Simulation summary

PBEsol run on IrCo6 (R-3m) finished: formation energy per atom = 0.09 eV/atom
HSE06 run on Co2Ni3Pt5Cu6 (P1), P1 configuration, 41% heteroatomic pairs (remark: doubtful: it includes the strain energy of another functional's geometry) finished: formation energy per atom = -0.15 eV/atom